First-principles data

the learned potential PET-MAD, at its own relaxed structure and not DFT's run on Mg3PtAl (P213) finished: MLIP-relaxed volume = 17.72 Å³/atom, formation energy (MLIP relaxation, no DFT) = -0.552 eV/atom, energy relative to competing phases after MLIP-only relaxation = 49 meV/atom